First-principles data

interstitial H near the interface of SiO2 on relaxed Si0.25Ge0.75(001), 8.6 Å from interface 1 on the Si0.25Ge0.75 side, q = +1: bonded to 1 Ge and 1 Si, q = -1: bonded to 1 Si; DFT-HSE06 (remark: one site in one model; a metastable level; this method missed its lab check); +1/0 CTL relative to the Si0.25Ge0.75 VBM: 0.61 eV; depth of the (+1/0) level below the Si0.25Ge0.75 conduction band minimum: 0.22 eV; defect level (+1/0) above E_V of a-SiO2: 4.98 eV; (+1/0) charge transition level below the CBM of amorphous SiO2: 2.49 eV; 0/-1 CTL relative to the Si0.25Ge0.75 VBM: 0.04 eV; depth of the (0/-1) level below the Si0.25Ge0.75 conduction band minimum: 0.79 eV